Simulation summary

crystal & space group & system & method & d_max from Ge to its first coordination shell [Å] & out-of-plane strain ε⊥ for the (001) orientation [%] \\
\hline
ZrGe2SiO8 & Cmmm & biaxially strained by -0.8% in the (001) plane & DFT (PBEsol) & 1.937 & 0.511 \\